First-principles data

formula; space group; system; method; remark; result
c-diindium trioxide; -; Ni-for-In substitution, 6-fold O-coordinated In site, mean distance 2.18 Å, total magnetic moment 1 μB for q = 0 and 2 μB for q = -1; DFT (r2SCAN); -; "mass-weighted displacement ΔQ between the charge states (0/-1) 2.09 amu^½ Å; largest displacement of an atom between the charge states (0/-1) 0.18 Å"
In-Ga-Zn oxide (amorphous, 4:1:1 metal atomic ratio); -; "O atom (bonded to 1 In, 1 Ga and 2 Zn; 2.88 Å from the defect) at interstitial H (charge -1; as H on metal; nearest metals Zn at 1.7 Å, Ga at 1.7 Å, Zn at 2.3 Å, Zn at 2.7 Å and Ga at 3.1 Å)"; DFT (r2SCAN); "not checked against measurements; a learned potential made the glass; usually not the lowest form at this charge; without the cell's charged background, about 0.2 eV higher per unit of positive charge; with the core hole its sign may differ"; "initial-state O 1s binding-energy shift (relative to its element's mean in the defect-free film) 0.29 eV; initial-state O 1s binding-energy shift (relative to the same atom without the defect) 0.00 eV"
gaseous GaH(NMe2)⁻; -; anion of: (dimethylamido)hydridogallium; ωB97M-V//ωB97X-D3(BJ); -; ground-state spin multiplicity 1
amorphous InGaZnO4 of low density (4.75 g/cm³); -; "In atom (bonded to 5 O; 3.75 Å from the defect) at an O vacancy (charge 0; the missing O was bonded to 2 Ga and 1 Zn; nearest metals Ga at 2.1 Å, Ga at 2.4 Å, Zn at 2.6 Å, In at 3.6 Å and In at 3.6 Å)"; DFT (r2SCAN); "such values missed their lab check, which had only other elements; a learned potential made the glass"; "quadrupole coupling C_Q of ¹¹⁵In 279 MHz; field-gradient asymmetry η 0.28"
the aqueous cleavage of the Ge-Ge bond of Ge(GeH3)(OH)2-GeH3 (a cluster model of germanium) by H2F3⁻; -; 3 further explicit waters, etchant at 1 mol/L, associative path; LC-ωPBE-D3(BJ)/SMD//B3LYP-D4; "this method missed its lab check; ωB97M-V's barriers for Ge and SiGe are far above those from measured etch rates"; "Gibbs energy barrier at 25 °C (largest rise from the reactants or any minimum reached first) 138.8 kJ/mol; log10 of the Eyring rate per bond in s⁻¹ (25 °C, 1 mol/L of etchant) -11.5"
(0001) face of AlN with three quarters of its outermost aluminum atoms bound to NH2 and the remainder to NH3; -; "Si atom (in Cl3Si; bonded to 3 Cl, and to N of the surface) of reacted SiCl4 (split into Cl3H2NSi (with NH2 from the slab, with no bond to the surface) and Cl (on Al)), areal coverage of 1.00 per square nanometer"; PBEsol ΔSCF on r2SCAN+rVV10 geometries; "not checked against measurements; the slab has an unscreened polarization field; other products may be lower"; core-level Si 2p3/2 binding-energy shift (relative to Si bonded to 4 Cl in gaseous SiCl4) -2.55 eV
amorphous Al2O3 with 7.2 OH per nm²; -; "reaction [C8H17S]* + Mo(CO)6 → [C8H17S]Mo(CO)5* + CO at a full inhibitor layer of 1-octanethiol (bound by OctSH + OH* → C8H17S* + H2O; 4.5 per nm²), 1.11 nm² cell, gas at 10 Pa"; transition-state theory on r2SCAN+rVV10; "not checked against measurements; a higher saddle may lie on the way; an unconfirmed saddle; one patch of a glass that a learned potential made; the slab has a lower form; with estimated vibrations"; "Arrhenius activation energy of the reaction from the adsorbed state (250 °C) 2.48 eV; log10 of the prefactor of the reaction from the adsorbed state in s⁻¹ (250 °C) 12.3; log10 of the rate constant of the reaction from the adsorbed state in s⁻¹ (250 °C) -11.7; log10 of the reverse rate constant in s⁻¹ (250 °C) 12.6; log10 of the reaction probability per collision (250 °C) -24.9"
dissociation of adsorbed H2 into 2 adsorbed H atoms on Al/Ni-terminated NiAl(110); -; -; optB88-vdW//rev-vdW-DF2; not checked against measurements; reaction energy (each species adsorbed separately) -0.44 eV
In-Ga-Zn oxide (amorphous, 1:3:6 metal atomic ratio); -; "O atom (bonded to 1 Ga and 2 Zn; 3.93 Å from the defect) at an O vacancy holding one H (charge -1; as H on metal; the missing O was bonded to 1 Ga and 2 Zn; nearest metals Ga at 1.5 Å, Zn at 1.7 Å, Zn at 1.8 Å, Zn at 2.7 Å and Ga at 3.3 Å)"; DFT (r2SCAN); "such values missed their lab check; a learned potential made the glass; metals trap two of the electrons, and in HSE06 such forms are almost never as stable as charge +1"; "quadrupole coupling C_Q of ¹⁷O 5.59 MHz; field-gradient asymmetry η 0.49"
gaseous CF3CH=CF2; -; name: 1,1,3,3,3-pentafluoropropene; B2GP-PLYP-D3(BJ)//ωB97X-D3(BJ); -; "vertical ionization energy 11.21 eV; adiabatic ionization energy 10.66 eV; adiabatic electron affinity 0.03 eV"
the aqueous cleavage of the Hf-O bond of Hf(OH)3-OZr(OH)3 (a cluster model of doped or mixed HfO2) by HF; -; 3 further explicit waters, etchant at 1 mol/L, a path on which the metal first binds the new group; ωB97M-V/C-PCM//B3LYP-D4; "this method missed its lab check; the change with temperature is unreliable; the metal has fewer neighbors than in many solids, so may react far more easily than its film; the metal may hold too few waters; ωB97M-V's barriers on metals are below measured ones; forms with a further bridge, which can be much lower, were left out"; log10 of the Eyring rate per bond in s⁻¹ (80 °C, 1 mol/L of etchant) -3.3
adsorbate-free Ru (0001) facet; -; "C atom (bonded to 3 H and Si; one of 3 alike) of intact adsorbed SiMe3(NMe2), areal coverage of 0.99 per square nanometer"; r2SCAN ΔSCF on r2SCAN+rVV10 geometries; not checked against measurements; initial-state part of the C 1s shift (relative to C bonded to 3 H and Si in gaseous SiMe3(NMe2), after adding the adsorbate-free surface's work function) 1.90 eV
loss of Cl⁻ from S2Cl2 on gas-phase electron attachment to leave neutral SSCl; -; parent molecule: disulfur dichloride; B2GP-PLYP-D3(BJ)//ωB97X-D3(BJ); not checked against measurements; thermochemical threshold energy at 0 K -1.46 eV
interstitial H in amorphous In-Ga-Zn oxide (In:Ga:Zn = 3:1:2); -; 168-atom sample no. 4, Fermi level at the conduction band minimum, against ½H2; hybrid DFT (HSE06); "a learned potential made the glass; not checked against measurements; includes a lasting rearrangement of the glass"; formation energy at the most stable site (charge -1, as a hydroxyl beside two trapped electrons) 0.09 eV
C vacancy near the interface of SiO2 on 4H-SiC(11-20); -; on the 4H-SiC side, 2.2 Å from interface 2, site with 4 Si nearest neighbors; HISS; "one site in one model; the defect moves or rebonds away from this site; the same calculation in HSE06 missed its lab check"; effective correlation energy U (charge +1) 1.80 eV
gaseous AgCl(NH3); -; name: amminechlorosilver; ωB97M-V without VV10//ωB97X-D3(BJ); -; dipole moment 9.75 D
MoCl3 adsorbate on a Mo/Si-terminated (110) slab of tetragonal MoSi2; -; -; RPBE//rev-vdW-DF2; the same calculation in rev-vdW-DF2 missed its lab check; "adsorption energy (negative if bound) -3.10 eV; formation energy (against Mo(s), HCl(g) and H2(g)) -2.52 eV"
gas-phase electron-impact dissociative ionization e + SnCl3Br → SnCl2Br⁺ + Cl + 2e; -; -; ωB97M-V//ωB97X-D3(BJ); not checked against measurements; thermochemical threshold energy at 0 K 12.05 eV
YPd; Cmcm, #63; (011) surface orientation, [100] transport direction, no grain boundaries, purely diffuse surface scattering; r2SCAN + a Boltzmann size-effect model; "not checked against measurements; its bulk resistivity comes from a calculation that missed its lab check"; "square-wire resistivity at 295 K (5 nm wide) 29.5 μΩ cm; square-wire resistivity at 295 K (10 nm wide) 22.3 μΩ cm; square-wire resistivity at 295 K (20 nm wide) 18.6 μΩ cm"
Si–O cleavage reaction of Si(OH)3-OH with H2PO4⁻ (solvent: water); -; with 3 extra explicit water molecules and 1 M etchant, via an associative route; r2SCAN-D4/SMD//B3LYP-D4; "this method missed its lab check; the change with temperature is unreliable"; "log10 of the Eyring rate per bond in s⁻¹ (80 °C, 1 mol/L of etchant) 3.9; log10 of the Eyring rate per bond in s⁻¹ (160 °C, 1 mol/L of etchant) 3.8"
single Y atom inserted into an amorphous SiN:H network with 20 at.% H; -; ground-state site in each structural model, averaged over models; PBEsol on r2SCAN geometries; "not checked against measurements; the glass is a bond-switching model; the guest binds to a flaw of the glass in some cells"; transition level above valence band (+1/0) 3.06 eV
(31-43) twin boundary of HCP Os; -; -; DFT (r2SCAN); this method missed its lab check; "grain boundary energy 2.638 J/m²; excess volume per area 0.33 Å"
reaction Co(acac)3(g) + Si2H6(g) → CoSi2(s) + 2 CH3CCH(g) + 3 CH2CO(g) + 3 CO(g) + 13/2 H2(g); -; acac: acetylacetonate; rev-vdW-DF2; this method missed its lab check, putting depositions too far uphill; "electronic reaction energy 11.64 eV; reaction free energy with each gas at 1 bar (200 °C) 1.26 eV; reaction free energy with each gas at 1 bar (300 °C) -0.58 eV; reaction free energy with each gas at 1 bar (400 °C) -2.41 eV"
an O vacancy in amorphous In-Zn oxide (In:Zn = 1:2); -; -; DD-PBE0 + transition-state theory with r2SCAN prefactors; "a learned potential made the glass; not checked against measurements"; standard deviation over samples of the activation energy of the defect's diffusivity (charge +2, 100 to 400 °C) 0.13 eV